DFT results

Ga2Al3P3As2 in Imm2 was studied in MGGAC (remark: doubtful), where its average electron effective mass equals 0.37 m_e.